{"compound": "hcp Ru", "space_group": "P63/mmc", "system": "W on Ru's site", "method": "PBEsol", "remark": "this method missed its lab check", "minimum principal component of the elastic dipole tensor (positive = expansive) [eV]": 4.7, "intermediate principal elastic dipole component (sign convention: positive = expansive) [eV]": 4.7, "largest eigenvalue of the defect force-dipole tensor (positive when the defect expands the lattice) [eV]": 5.8}
{"compound": "diamond (C)", "system": "substitutional Ru impurity (RuC), most stable configuration of each charge state", "method": "DD-r2SCAN", "P_min (q = -1, EF at VBM), lowest principal value of the elastic dipole tensor Pij (P > 0 for expansion) [eV]": 34.9, "middle eigenvalue of the elastic dipole tensor, charge state -1, EF at the valence band maximum (positive for lattice expansion) [eV]": 34.9, "P_max(q = -1, EF = E_VBM), largest eigenvalue of the elastic dipole tensor (positive = expansion) [eV]": 43.3}
{"compound": "3C-SiC", "system": "B–B complex (BC–BC), most stable configuration of each charge state", "method": "HSE06", "remark": "not checked against measurements", "lowest principal value of the force dipole tensor at defect charge q = 0 (positive when it dilates the crystal) [eV]": -6.8, "second-largest principal component of the elastic dipole tensor for charge state 0 (positive if the defect expands the lattice) [eV]": 21.4, "highest principal component of the elastic dipole tensor, P_max (charge state 0, positive for expansion of the host) [eV]": 21.7}
{"compound": "ZnGaInO4", "space_group": "P2/m, No. 10", "system": "Hf–Zn complex (HfIn–ZnGa), ordered cations, ground-state configuration in each charge state", "method": "HSE06", "remark": "the supercell may bias an open shell's anisotropy; not checked against measurements", "P_min (q = +1, EF at VBM), lowest principal value of the elastic dipole tensor Pij (P > 0 for expansion) [eV]": 1.1, "middle eigenvalue of the elastic dipole tensor, charge state +1, EF at the valence band maximum (positive for lattice expansion) [eV]": 2.7, "P_max(q = +1, EF = E_VBM), largest eigenvalue of the elastic dipole tensor (positive = expansion) [eV]": 7.5}
{"compound": "zinc-blende Si0.5Ge0.5", "system": "Ru replacing Si (RuSi), ordered phase of the alloy, minimum-energy defect configuration at each q", "method": "r²SCAN", "remark": "the same atoms are lower as another defect; not checked against measurements", "P_min (q = -1, EF at VBM), lowest principal value of the elastic dipole tensor Pij (P > 0 for expansion) [eV]": -2.6, "middle eigenvalue of the elastic dipole tensor, charge state -1, EF at the valence band maximum (positive for lattice expansion) [eV]": -2.2, "P_max(q = -1, EF = E_VBM), largest eigenvalue of the elastic dipole tensor (positive = expansion) [eV]": 4.6}
{"compound": "m-ZrO2", "system": "F replacing O (FO), most stable configuration of each charge state", "method": "DD-r2SCAN", "remark": "not checked against measurements", "P_min (q = +1, EF at VBM), lowest principal value of the elastic dipole tensor Pij (P > 0 for expansion) [eV]": -3.4, "middle eigenvalue of the elastic dipole tensor, charge state +1, EF at the valence band maximum (positive for lattice expansion) [eV]": 1.2, "P_max(q = +1, EF = E_VBM), largest eigenvalue of the elastic dipole tensor (positive = expansion) [eV]": 2.7}
{"compound": "wurtzite GaN", "space_group": "P63mc", "system": "interstitial Mg, in the lowest form on its migration path", "method": "HSE06", "remark": "a rival form or path lies close; not checked against measurements", "P_min (q = +2, EF at VBM), lowest principal value of the elastic dipole tensor Pij (P > 0 for expansion) [eV]": 7.7, "middle eigenvalue of the elastic dipole tensor, charge state +2, EF at the valence band maximum (positive for lattice expansion) [eV]": 16.5, "P_max(q = +2, EF = E_VBM), largest eigenvalue of the elastic dipole tensor (positive = expansion) [eV]": 16.5}
{"compound": "zinc-blende ZnS", "space_group": "F-43m", "system": "P on S's site, in its lowest form at each charge", "method": "HSE06", "remark": "not checked against measurements", "lowest principal value of the force dipole tensor at defect charge q = 0 (positive when it dilates the crystal) [eV]": -1.0, "second-largest principal component of the elastic dipole tensor for charge state 0 (positive if the defect expands the lattice) [eV]": 2.9, "highest principal component of the elastic dipole tensor, P_max (charge state 0, positive for expansion of the host) [eV]": 2.9}
{"compound": "monoclinic HfO2", "space_group": "P21/c, No. 14", "system": "Ti replacing Hf (TiHf), most stable configuration of each charge state", "method": "DD-r2SCAN", "remark": "the supercell may bias an open shell's anisotropy; not checked against measurements", "P_min (q = -1, EF at VBM), lowest principal value of the elastic dipole tensor Pij (P > 0 for expansion) [eV]": -5.2, "middle eigenvalue of the elastic dipole tensor, charge state -1, EF at the valence band maximum (positive for lattice expansion) [eV]": -2.6, "P_max(q = -1, EF = E_VBM), largest eigenvalue of the elastic dipole tensor (positive = expansion) [eV]": 1.7}
{"compound": "alpha-quartz SiO2", "space_group": "P3221", "system": "Re on Si's site, in its lowest form at each charge", "method": "r²SCAN", "remark": "the supercell may bias an open shell's anisotropy; not checked against measurements", "P_min (q = +2, EF at VBM), lowest principal value of the elastic dipole tensor Pij (P > 0 for expansion) [eV]": -2.3, "middle eigenvalue of the elastic dipole tensor, charge state +2, EF at the valence band maximum (positive for lattice expansion) [eV]": -1.3, "P_max(q = +2, EF = E_VBM), largest eigenvalue of the elastic dipole tensor (positive = expansion) [eV]": 4.7}
{"compound": "Si", "system": "C–Cr complex (C_Si–Cr_i), most stable configuration of each charge state", "method": "r²SCAN", "remark": "the pair may not be bound", "P_min (q = +1, EF at VBM), lowest principal value of the elastic dipole tensor Pij (P > 0 for expansion) [eV]": -11.7, "middle eigenvalue of the elastic dipole tensor, charge state +1, EF at the valence band maximum (positive for lattice expansion) [eV]": -9.1, "P_max(q = +1, EF = E_VBM), largest eigenvalue of the elastic dipole tensor (positive = expansion) [eV]": -7.0}
{"compound": "monoclinic Ga2O3", "system": "C–Ti complex (CO–TiGa), most stable configuration of each charge state", "method": "DD-r2SCAN", "remark": "the pair may not be bound; not checked against measurements", "P_min (q = +3, EF at VBM), lowest principal value of the elastic dipole tensor Pij (P > 0 for expansion) [eV]": 1.3, "middle eigenvalue of the elastic dipole tensor, charge state +3, EF at the valence band maximum (positive for lattice expansion) [eV]": 11.7, "P_max(q = +3, EF = E_VBM), largest eigenvalue of the elastic dipole tensor (positive = expansion) [eV]": 21.4}
{"compound": "BN", "space_group": "F-43m, No. 216", "system": "O–vacancy complex (ON–VB), most stable configuration of each charge state", "method": "r²SCAN", "remark": "not checked against measurements", "P_min (q = -1, EF at VBM), lowest principal value of the elastic dipole tensor Pij (P > 0 for expansion) [eV]": -2.6, "middle eigenvalue of the elastic dipole tensor, charge state -1, EF at the valence band maximum (positive for lattice expansion) [eV]": 4.7, "P_max(q = -1, EF = E_VBM), largest eigenvalue of the elastic dipole tensor (positive = expansion) [eV]": 5.5}
{"compound": "cubic In2O3", "system": "Ca–vacancy complex (CaIn–VIn), in the most stable geometry along its diffusion pathway", "method": "HSE06", "remark": "the pair may not be bound; a rival form or path lies close; not checked against measurements", "P_min (q = -4, EF at VBM), lowest principal value of the elastic dipole tensor Pij (P > 0 for expansion) [eV]": 15.8, "middle eigenvalue of the elastic dipole tensor, charge state -4, EF at the valence band maximum (positive for lattice expansion) [eV]": 17.5, "P_max(q = -4, EF = E_VBM), largest eigenvalue of the elastic dipole tensor (positive = expansion) [eV]": 24.0}
{"compound": "ordered Hf0.5Zr0.5O2", "space_group": "Pc, No. 7", "system": "Co replacing Hf (CoHf), ordered phase of the alloy, minimum-energy defect configuration at each q", "method": "HSE06", "remark": "the supercell may bias an open shell's anisotropy; not checked against measurements", "P_min (q = -2, EF at VBM), lowest principal value of the elastic dipole tensor Pij (P > 0 for expansion) [eV]": -0.6, "middle eigenvalue of the elastic dipole tensor, charge state -2, EF at the valence band maximum (positive for lattice expansion) [eV]": 5.6, "P_max(q = -2, EF = E_VBM), largest eigenvalue of the elastic dipole tensor (positive = expansion) [eV]": 6.9}
{"compound": "alpha-Al2O3", "system": "Li at an interstitial site (Li_i), in the most stable geometry along its diffusion pathway", "method": "HSE06", "remark": "a rival form or path lies close; not checked against measurements", "P_min (q = +1, EF at VBM), lowest principal value of the elastic dipole tensor Pij (P > 0 for expansion) [eV]": -0.8, "middle eigenvalue of the elastic dipole tensor, charge state +1, EF at the valence band maximum (positive for lattice expansion) [eV]": -0.8, "P_max(q = +1, EF = E_VBM), largest eigenvalue of the elastic dipole tensor (positive = expansion) [eV]": 19.6}